DFT results

Compound, Symmetry, Case, Functional, Remark, Result
Ba4Cu2Au, "P-1, No. 2", C2/m order, BEEF-vdW, -, DOS near EF (about ±0.4 eV) 0.820 states/eV per atom
ZrIr2Au, P4/mmm, -1% uniaxial strain along [001], HSE, -, calculated band gap 0.0 eV
Sc4Pt3Zn, "P4/mmm, No. 123", -, SG4, -, DOS near EF (about ±0.2 eV) 0.558 states/eV per atom
BaSrSc2F10, "C2, No. 5", -, r²SCAN, -, calculated minimum direct band gap 7.193 eV
carbon dioxide (CO2), "P42/mnm, No. 136", started as P41212, LDA, doubtful: it includes the strain energy of another functional's geometry, E_form -1.4 eV atom⁻¹
Rb2KHg3Sb2, "R-3m, No. 166", -, HSE, -, DOS near EF (about ±0.2 eV) 0.677 states/eV per atom
Fe3Co3PdNi5, "Pmm2, No. 25", -, GGA-PBEsol, -, DOS near EF (about ±0.4 eV) 0.844 states/eV per atom; spin polarisation in the vicinity of the Fermi level -50.34 %; maximum local spin moment 2.806 Bohr magnetons
Rh2CoAl4, "P4/mmm, No. 123", -, GGA-PBEsol, -, incompressibility 167 GPa